- CuAs (10-11) [P6₃/mmc]: DFT-r2SCAN specific surface energy 0.6 J/m2
- SrV₂O₅ (111) [Pmmn]: DFT-r2SCAN specific surface energy 0.8 J/m2
- Cd₄OSe₃ (110) [P-43m]: DFT-r2SCAN specific surface energy 0.3 J/m2
- CdGa₄O₇ (31-1) [C2/c]: DFT-r2SCAN specific surface energy 1.1 J/m2
- CCl₂F₂ (331) [Fdd2]: r2SCAN+rVV10 specific surface energy 0.1 J/m2
- D022 NbAl₃ (001): r2SCAN+rVV10 specific surface energy 2.5 J/m2
- Na₂MgGeO₄ (011) [Pc]: DFT-r2SCAN (remark: may be polar) specific surface energy 0.9 J/m2
- double perovskite Sr₂CaWO₆ (001) [P2₁/c]: DFT-r2SCAN specific surface energy 1.1 J/m2